hydroxylated monoclinic HfO2(-111), with 2.3 terminal OH and 2.3 bridging OH per nm², then modified (OH replaced by Cl: 3.1 per nm²), recoil ejection of Cl from the surface, Cl atom 0.28 Å below the topmost atom, with 2 Cl-Hf bonds to the surface, recoil along the outward surface normal, 1.31 nm² cell, 0 K / r2SCAN molecular dynamics (remark: not checked against measurements; the fragment may still share charge with the slab where its flight was stopped; from the kinematics of one elastic head-on hit from behind, so not a sputtering threshold) / E$_{min}$ for He ions to deliver the threshold recoil 18.0 eV / E$_{min}$ for Ne ions to deliver the threshold recoil 7.09 eV / E$_{min}$ for Ar ions to deliver the threshold recoil 6.58 eV / E$_{min}$ for Kr ions to deliver the threshold recoil 7.84 eV / E$_{min}$ for Xe ions to deliver the threshold recoil 9.79 eV / electron beam energy at the knock-on threshold 96.7 keV
initially bare W(110), then modified (added H: 3.5 per nm²), recoil ejection of H from the surface, kick along the outward normal to the H atom, which has 3 H-W bonds to the surface and is outermost, 0.85 nm² cell at 0 K / r2SCAN molecular dynamics (remark: this method missed its lab check on differences between elements' cohesive energies; from the kinematics of one elastic head-on hit from behind, so not a sputtering threshold) / E$_{min}$ for He ions to deliver the threshold recoil 5.08 eV / E$_{min}$ for Ne ions to deliver the threshold recoil 18.0 eV / E$_{min}$ for Ar ions to deliver the threshold recoil 34.0 eV / E$_{min}$ for Kr ions to deliver the threshold recoil 69.5 eV / E$_{min}$ for Xe ions to deliver the threshold recoil 108 eV / electron beam energy at the knock-on threshold 1.50 keV